DFT results

Crystal; Symmetry; Case; Method; Remark; Result; expt.
A15 Nb3Ga; Pm-3n; Al substituting for Ga, 12.5% Al; LDA; -; electronic density of states near the Fermi level (within about 0.4 eV) 1.279 states/eV per atom; -
L12 Fe3Pt; Pm-3m; Co substituting for Fe, 16.7% Co; PBEsol; -; "electronic density of states near the Fermi level (within about 0.4 eV) 1.071 states/eV per atom; degree of spin polarisation around EF -46.71 %; net spin magnetization integrated over the cell 15.87 μ_B; maximum atom-resolved spin moment 2.691 μ_B"; -
PbSiGe₂; No. 115; Bi on the Si site, 1 in every 8 substituted; PBEsol; -; electronic density of states near the Fermi level (within about 0.4 eV) 0.176 states/eV per atom; -
Ge₅S₇Se₃; No. 156; Cl on the S site (site 6 of 7), doped with 3.57% chlorine; PBE+D3(BJ); -; electronic density of states near the Fermi level (within about 0.4 eV) 0.197 states/eV per atom; -
La2CoRuO6; P21/c; -; PW91; -; "electronic density of states near the Fermi level (within about 0.4 eV) 0.558 states/eV per atom; degree of spin polarisation around EF -84.54 %; maximum atom-resolved spin moment 2.526 μ_B"; -
MoSi₃C₄; No. 8; -; LDA; -; electronic density of states near the Fermi level (within about 0.4 eV) 0.237 states/eV per atom; -
rock-salt TiC; -; Bi on the Ti site, 1 in every 16 substituted; AM05; -; electronic density of states near the Fermi level (within about 0.4 eV) 0.225 states/eV per atom; -
CSi₅; No. 156; -; PBEsol; -; electronic density of states near the Fermi level (within about 0.4 eV) 0.137 states/eV per atom; -
CoB; No. 62; -; r2SCAN+rVV10; -; electronic density of states near the Fermi level (within about 0.4 eV) 0.290 states/eV per atom; -
TaVO₄; No. 65; Cl on the O site (next to 1 Ta and 2 V), doped with 25% chlorine; PBE; -; "electronic density of states near the Fermi level (within about 0.4 eV) 0.345 states/eV per atom; degree of spin polarisation around EF 75.56 %; net spin magnetization integrated over the cell 2.986 μ_B; maximum atom-resolved spin moment 2.770 μ_B"; -
WGe₂; No. 71; Ti on the W site, doped at 1 in 9, biaxially strained by +0.8% in the (100) plane; r2SCAN; -; electronic density of states near the Fermi level (within about 0.4 eV) 0.293 states/eV per atom; -
W₃MoGe₃Si₅; No. 8; -; PBEsol; -; electronic density of states near the Fermi level (within about 0.4 eV) 0.184 states/eV per atom; -
Co₃S₄; No. 141; -; r2SCAN; -; electronic density of states near the Fermi level (within about 0.4 eV) 0.654 states/eV per atom; -
δ3-MoN; -; -; r2SCAN; -; electronic density of states near the Fermi level (within about 0.4 eV) 0.360 states/eV per atom; -
MgAl₇; No. 187; -; LDA; -; electronic density of states near the Fermi level (within about 0.4 eV) 0.402 states/eV per atom; -
Co₃NiSi₄; No. 146; -; r2SCAN; -; electronic density of states near the Fermi level (within about 0.4 eV) 0.333 states/eV per atom; -
NbPt2Si3; Pmc21; Ta substituting for Nb, 1 in 4; PBEsol; -; electronic density of states near the Fermi level (within about 0.4 eV) 0.300 states/eV per atom; -
MoReS₂Te₂; No. 44; neutral Te self-interstitial, 24-atom simulation cell; LDA; -; electronic density of states near the Fermi level (within about 0.4 eV) 0.343 states/eV per atom; -
SrCuNiAs₂; No. 119; -; PBEsol; -; electronic density of states near the Fermi level (within about 0.4 eV) 0.405 states/eV per atom; -
InGaAsSb; No. 160; Se on the As site, doped with 14.3% selenium; PBE; -; electronic density of states near the Fermi level (within about 0.4 eV) 0.144 states/eV per atom; -
Co₃RhAl₄; No. 229; -; PBE; -; electronic density of states near the Fermi level (within about 0.4 eV) 0.421 states/eV per atom; -
ZrMo₃Te₈; No. 6; Br on the Te site (site 3 of 8), 1 in every 16 substituted; LDA; -; electronic density of states near the Fermi level (within about 0.4 eV) 0.557 states/eV per atom; -
Nb2WCN2; P3m1; S substituting for N (next to 6 Nb), 1 in 8; PW91; -; electronic density of states near the Fermi level (within about 0.4 eV) 0.149 states/eV per atom; -
Hf₃ZrAl₁₂; No. 38; -; PBE; doubtful: it relaxed to a cell whose proportions differ from the given one's by over 8%; "electronic density of states near the Fermi level (within about 0.4 eV) 0.264 states/eV per atom; ΔE_mix vs. I4/mmm ZrAl₃ and I4/mmm HfAl₃ 0.036 meV per atom"; -
PdPtTe₂; No. 47; Ag on the Pd site, doped with 25% silver; r2SCAN; -; electronic density of states near the Fermi level (within about 0.4 eV) 0.232 states/eV per atom; -
TaNb₃S₄Se₄; No. 156; -; GFN1-xTB (tight binding); -; electronic density of states near the Fermi level (within about 0.4 eV) 0.967 states/eV per atom; -
WMoAl₁₀; No. 149; Si on the Al site (site 4 of 5), 1 in every 40 substituted; PBEsol; -; electronic density of states near the Fermi level (within about 0.4 eV) 0.204 states/eV per atom; -
RuCoSi; No. 189; Ni on the Ru site, doped with 16.7% nickel; LAK; -; "electronic density of states near the Fermi level (within about 0.4 eV) 0.592 states/eV per atom; degree of spin polarisation around EF -37.25 %; net spin magnetization integrated over the cell 12.79 μ_B; maximum atom-resolved spin moment 1.785 μ_B"; -
rock-salt SnAs; No. 225; neutral Sn vacancy, 32-atom simulation cell; LDA; -; electronic density of states near the Fermi level (within about 0.4 eV) 0.406 states/eV per atom; -
Mn₄Ru₂SiGe; No. 115; -; PBEsol; doubtful; "electronic density of states near the Fermi level (within about 0.4 eV) 0.491 states/eV per atom; maximum atom-resolved spin moment 2.599 μ_B; ΔE_mix vs. F-43m Mn₂RuSi and F-43m Mn₂RuGe 1.951 meV per atom"; -
fcc Ca; No. 225; -; PBE; -; "electronic density of states near the Fermi level (within about 0.4 eV) 1.171 states/eV per atom; arithmetic mean of the Voigt and Reuss shear moduli 8.94 GPa; E_Hill 22.89 GPa; single-crystal elastic constant C11 22.78 GPa; single-crystal elastic constant C12 14.60 GPa; single-crystal elastic constant C44 14.99 GPa"; shear modulus = 7.35 GPa, Young's modulus = 20 GPa (fcc), C11 = 27 GPa, C12 = 16 GPa (single crystal), C44 = 14 GPa (single crystal)
IrPtNi₂Si₄; No. 6; Ge on the Si site (next to 2 Ir, 3 Ni and 1 Pt), doped with 12.5% germanium; PBE; -; electronic density of states near the Fermi level (within about 0.4 eV) 0.310 states/eV per atom; -